r²SCAN with HSE06 band edges run on a-Al2O3–crystalline NbVN2 interface (remark: a learned potential made the glass; doubtful) finished: hole Schottky barrier = 4.621 eV
r²SCAN with hybrid band edges run on amorphous Pr2Zr2O7 on GaN (remark: a learned potential made the glass; 4f levels left out) finished: ΔEv (GaN relative to Pr2Zr2O7) = 0.726 eV
r²SCAN with HSE06 band edges run on a-HfO2–Ca3Ni interface (remark: a learned potential made the glass; doubtful) finished: hole Schottky barrier = 4.606 eV
r²SCAN with HSE06 band edges run on Nb3Ti on amorphous HfSiO4 (remark: a learned potential made the glass; doubtful) finished: hole Schottky barrier = 4.804 eV
r²SCAN+rVV10 with HSE06 band edges run on Sn(101)/monolayer BiOCl (remark: this method failed a lab check: a barrier's change between two contacts, against spectra) finished: hole Schottky barrier = 3.769 eV
r²SCAN with HSE06 band edges run on largely disordered Tl on amorphous HfSiO4 with 7 O/nm² between them (remark: a learned potential made the glass; doubtful) finished: hole Schottky barrier = 3.873 eV
r²SCAN+rVV10 with HSE06 band edges run on I41md NbAs(101) on Pbca PdSe2(001) (remark: this method failed a lab check: a barrier's change between two metals on one substrate) finished: hole Schottky barrier = 0.30 eV
r²SCAN with HSE06 band edges run on largely disordered Cr3Ba on amorphous HfO2 with 7 O/nm² between them (remark: a learned potential made the glass; doubtful) finished: hole Schottky barrier = 4.601 eV
r²SCAN+rVV10 with HSE06 band edges run on V3B4(001)/BiAlO3(11-20) (remark: this method failed a lab check: a barrier's change between two metals on one substrate) finished: hole Schottky barrier = 2.74 eV
r²SCAN with HSE06 band edges run on a-SiO2–RuTi interface (remark: a learned potential made the glass; doubtful) finished: hole Schottky barrier = 5.293 eV
r²SCAN with hybrid band edges run on amorphous Si0.8Sr0.2O1.31N0.33 on GaN (remark: a learned potential made the glass) finished: ΔEv (GaN relative to Si0.8Sr0.2O1.31N0.33) = 0.864 eV
r²SCAN with HSE06 band edges run on crystalline Nb3YC4 on amorphous Al2O3 with 2 O/nm² between them (remark: a learned potential made the glass; doubtful) finished: hole Schottky barrier = 4.576 eV
r²SCAN with HSE06 band edges run on a-Al2O3–crystalline Mo3W interface, with 4.5 O/nm² at the interface (remark: a learned potential made the glass; doubtful) finished: hole Schottky barrier = 3.687 eV
r²SCAN with hybrid band edges run on GaN channel with an a-Ta0.8Sc0.2O2.3 dielectric (remark: a learned potential made the glass) finished: ΔEv (GaN relative to Ta0.8Sc0.2O2.3) = 1.163 eV
r²SCAN with HSE06 band edges run on Mg3Nb on amorphous HfO2 (remark: a learned potential made the glass; doubtful) finished: hole Schottky barrier = 4.575 eV
r²SCAN with hybrid band edges run on amorphous Nd0.7Ti0.3O1.65 on GaN (remark: a learned potential made the glass; 4f levels left out) finished: ΔEv (GaN relative to Nd0.7Ti0.3O1.65) = 0.548 eV
r²SCAN with HSE06 band edges run on a-ZrO2–largely disordered ReTl interface, with 7 O/nm² at the interface (remark: a learned potential made the glass; doubtful) finished: hole Schottky barrier = 3.09 eV
r²SCAN with HSE06 band edges run on a-ZrO2–crystalline Hf3TiN4 interface, with 4.5 O/nm² at the interface (remark: a learned potential made the glass; doubtful) finished: hole Schottky barrier = 3.868 eV
r²SCAN with HSE06 band edges run on a-Al2O3–Co3Al interface (remark: a learned potential made the glass; doubtful) finished: hole Schottky barrier = 4.35 eV
r²SCAN with HSE06 band edges run on a-HfSiO4–crystalline W3HfN4 interface, with 7 O/nm² at the interface (remark: a learned potential made the glass; doubtful) finished: hole Schottky barrier = 3.299 eV
r²SCAN with HSE06 band edges run on a-HfO2–crystalline CuTa interface, with 2 O/nm² at the interface (remark: a learned potential made the glass; doubtful) finished: hole Schottky barrier = 3.975 eV
r²SCAN with hybrid band edges run on 4H-SiC channel with an a-La0.7Zr0.3O1.65 dielectric (remark: a learned potential made the glass) finished: ΔEv (4H-SiC relative to La0.7Zr0.3O1.65) = 2.032 eV
r²SCAN with hybrid band edges run on GaN channel with an a-Ca0.7Ta0.3O1.45 dielectric (remark: a learned potential made the glass) finished: ΔEv (GaN relative to Ca0.7Ta0.3O1.45) = 1.137 eV
r²SCAN with HSE06 band edges run on a-HfSiO4–Ag3Al interface (remark: a learned potential made the glass; doubtful) finished: hole Schottky barrier = 4.657 eV
r²SCAN with HSE06 band edges run on a-HfO2–crystalline IrNb interface, with 2 O/nm² at the interface (remark: a learned potential made the glass; doubtful) finished: hole Schottky barrier = 3.631 eV
r²SCAN with HSE06 band edges run on a-HfSiO4–largely disordered CdHf interface, with 7 O/nm² at the interface (remark: a learned potential made the glass; doubtful) finished: hole Schottky barrier = 4.695 eV
r²SCAN with HSE06 band edges run on a-ZrO2–crystalline AlMo interface, with 2 O/nm² at the interface (remark: a learned potential made the glass; doubtful) finished: hole Schottky barrier = 4.217 eV
r²SCAN with HSE06 band edges run on a-HfO2–crystalline V3AlN4 interface, with 4.5 O/nm² at the interface (remark: a learned potential made the glass; doubtful) finished: hole Schottky barrier = 2.729 eV
r²SCAN with HSE06 band edges run on Ti3Pt on amorphous ZrO2 (remark: a learned potential made the glass; doubtful) finished: hole Schottky barrier = 4.104 eV
r²SCAN with HSE06 band edges run on a-HfO2–Co3Fe interface (remark: a learned potential made the glass; doubtful) finished: hole Schottky barrier = 3.536 eV
r²SCAN with HSE06 band edges run on a-Al2O3–largely disordered Ba3Pt interface, with 2 O/nm² at the interface (remark: a learned potential made the glass; doubtful) finished: hole Schottky barrier = 5.343 eV
r²SCAN with HSE06 band edges run on a-ZrO2–largely disordered Ca3Ru interface, with 4.5 O/nm² at the interface (remark: a learned potential made the glass; doubtful) finished: hole Schottky barrier = 4.472 eV